DFT results

We ran PBEsol on Ga4 In1 Li2 in C2/m and found that its density of states within about 0.2 eV of the Fermi energy is 0.367 states/eV per atom.
We ran GLLB-SC on 3R-AgInO2 and found that its harmonic mean of the directional hole effective masses is 1.438 m0.
We ran MACE-MPA-0 (machine-learned potential) on La2PdZnP2O2 in P-4m2 and found that its C44 is 39.46 GPa, its νH is 0.292, its isotropic aggregate VP is 4.724 km s⁻¹, its transverse acoustic velocity vT in polycrystalline form is 2.561 km s⁻¹ and its Debye temperature from elastic constants is 327.4 K.
When Cr1 Mo2 N2 Si1 in P4mm is calculated with LAK, the density of states within about 0.2 eV of the Fermi energy is 0.448 states/eV per atom.
We ran r2SCAN on Hf1 Ta1 Y2 Zn12 in P-6m2 and found that its cell volume per atom is 16.5 Å^3/atom.
When In6 Mo1 O12 in R-3 is calculated with r2SCAN+D3(BJ), the static relative permittivity is 65.9.
When Sc5GaTe4 in I4/m is calculated with PET-OMat-S (machine-learned potential), the ΔEf is -1.03 eV per atom.
We ran PBEsol on Ag1 Au1 B1 Ga1 O4 in I-4 and found that its density of states within about 0.2 eV of the Fermi energy is 0.383 states/eV per atom.
When Ru3 Ta8 Zn1 in P4/mmm (12 GPa) is calculated with PBEsol, the calculated band-gap energy is 0.00 eV.
We ran r2SCAN+D3(BJ) on As2 S2 Se1 in R-3m (-0.75% (0001) biaxial strain) and found that its cell volume per atom is 20.9 Å^3/atom.
We ran PBEsol on ReTiSe4 in Cmmm and found that its density of states within about 0.2 eV of the Fermi energy is 0.741 states/eV per atom.
We ran r2SCAN on Co1 Ge2 Ni3 Si2 in Pm and found that its cell volume per atom is 12.5 Å^3/atom.